First-principles data

cubic Ba₄SiAs₄ (P4̄3n) was studied in r2SCAN+rVV10, where its compression modulus equals 42 GPa.
Within r²SCAN, tetragonal calcium zinc germanide Ca₅Zn₄Ge (P4/mmm) is found to have a compression modulus of 39 GPa.
Mg3RuGa2 (Immm) was studied in r²SCAN, where its compression modulus equals 77 GPa.
Within r²SCAN, tetragonal ordered Ta₀.₅Nb₀.₅Mo (P4/mmm) is found to have a compression modulus of 234 GPa.
Within r²SCAN, monoclinic calcium hafnium niobium nitride Ca₂HfNbN₄ (P2/m) is found to have a compression modulus of 193 GPa.
Within r2SCAN+U+rVV10, triclinic nickel vanadium fluoride NiV₂F₁₂ (P1̄) is found to have a compression modulus of 27 GPa.
La3Fe2Si4 (C2/m) was studied in r²SCAN, where its compression modulus equals 77 GPa.
orthorhombic Ba-Rh-In compound BaRh₂In₅ (Immm) was studied in r²SCAN, where its compression modulus equals 61 GPa.
orthorhombic Y-Pt-Ag compound Y₃Pt₂Ag (Cmmm) was studied in r²SCAN, where its compression modulus equals 103 GPa.
Within r2SCAN+rVV10, rhombohedral CdInSbSe (R3m) is found to have a compression modulus of 48 GPa.
Within r²SCAN, orthorhombic Mn-Fe compound Mn₁₃Fe₃ (Amm2) is found to have a compression modulus of 88 GPa.
Within r²SCAN, orthorhombic silver sodium nitrite (NaAg(NO₂)₂) (Fdd2) is found to have a compression modulus of 26 GPa.
perovskite sodium nickel fluoride was studied in r2SCAN+U, where its compression modulus equals 83 GPa.
Within r²SCAN, orthorhombic Zr-Cu-Zn compound Zr₆CuZn₅ (Immm) is found to have a compression modulus of 115 GPa.
tetragonal La₃Mn₂Si₂N₃ (I4/mmm) was studied in r²SCAN, where its compression modulus equals 115 GPa.
Ti2VS6 (P-1) was studied in r2SCAN+rVV10, where its compression modulus equals 41 GPa.
tetragonal Cr-Rh-Pd compound CrRhPd₂ (P4/mmm) was studied in r²SCAN, where its compression modulus equals 189 GPa.
Ti5AlGe3 (P63/mcm) was studied in r²SCAN, where its compression modulus equals 135 GPa.
cubic magnesium scandium selenide MgSc₆Se₈ (Fm3̄m) was studied in r²SCAN, where its compression modulus equals 78 GPa.
Within r²SCAN, orthorhombic ordered VW₀.₅Mo₁.₅ (Cmmm) is found to have a compression modulus of 257 GPa.
Within r²SCAN, La2Ni5Cu5 (Pmmm) is found to have a compression modulus of 130 GPa.
Within r²SCAN, trigonal Sc₃InCN (P3̄m1) is found to have a compression modulus of 103 GPa.
Within r²SCAN, BaNiSn6 (R-3m) is found to have a compression modulus of 54 GPa.
Rb2Pt(CN)4 (Imma) was studied in r²SCAN, where its compression modulus equals 19 GPa.
tetragonal V-Rh-Pt-Zn compound VRhPtZn (P4mm) was studied in r²SCAN, where its compression modulus equals 210 GPa.
Within r2SCAN+U, monoclinic strontium gadolinium cobalt oxide SrGd₂Co₂O₇ (P2₁) is found to have a compression modulus of 155 GPa.
Within r²SCAN, hexagonal magnesium aluminum germanide Mg₃Al₄Ge₂ (P6̄2m) is found to have a compression modulus of 70 GPa.
rhombohedral cobalt metastannate (CoSnO₃) (R3c) was studied in r2SCAN+U, where its compression modulus equals 192 GPa.
Within r²SCAN, Ta4VMo5 (P4/mmm) is found to have a compression modulus of 239 GPa.
monoclinic La₂Ru₂Ge₂C (C2/m) was studied in r²SCAN, where its compression modulus equals 98 GPa.
Within r²SCAN, cubic Ru-Nb-Al compound Ru₂NbAl (Fm3̄m) is found to have a compression modulus of 248 GPa.
tetragonal rubidium calcium bromide Rb₄Ca₃Br₁₀ (I4/mmm) was studied in r2SCAN+rVV10, where its compression modulus equals 21 GPa.